{"formula": "CuAu-I AlGaAs₂", "xc": "RPA@r2SCAN", "energy per atom referenced to the R3m structure [meV per atom]": 0.95}